Computed values

With HSE12s+SOC, we obtain for orthorhombic Cu2CdSnS2Se2 (Fmm2, #42) a computed gap between filled and empty levels of 1.135 eV.
With HSE06 hybrid DFT, we obtain for the point defect S_Sb (site 6 of 8) in monoclinic ordered In0.75Ga0.25Sb (Cm, #8) (1 of 24 replaced) a computed gap between filled and empty levels of 0.000 eV.
Calculations on the point defect H_i^× in trigonal LiSrCrF6 (P312, #149) (27 atoms/cell) with HSE06 hybrid DFT yield a computed gap between filled and empty levels of 3.065 eV, a net spin moment of the cell of 10 μB and a largest spin moment on one atom of 3.695 μB.
With DFT (PBEsol), we obtain for the point defect V_Sn^× in trigonal SnGe5Se5Te (P3m1, #156) (48 atoms/cell) a computed gap between filled and empty levels of 0.000 eV.
Calculations on the point defect W_Bi (next to 3 S) in trigonal Bi3Te2S (P-3m1, #164) (doped with 16.7% tungsten) with revM11 (remark: doubtful: the moment doesn't fit the electron count, so bands are partly filled on this k-mesh) yield a computed gap between filled and empty levels of 0.000 eV, a net spin moment of the cell of 1.5 μB and a largest spin moment on one atom of 1.833 μB.
With HSE06 hybrid DFT, we obtain for rhombohedral In2Al2BAs5 (R3m, #160) a computed gap between filled and empty levels of 0.121 eV.
With rev-vdW-DF2, we obtain for the point defect V_Sn^× in trigonal SnGe10Si (P3m1, #156) (48 atoms/cell) a computed gap between filled and empty levels of 0.000 eV.
With r2SCAN+D3(BJ)-ATM, we obtain for the point defect V_Sn^× (next to 2 Si and 2 Sn) in orthorhombic ordered Sn0.5Ge0.125Si0.375 (Amm2, #38) (32 atoms/cell) a computed gap between filled and empty levels of 0.000 eV.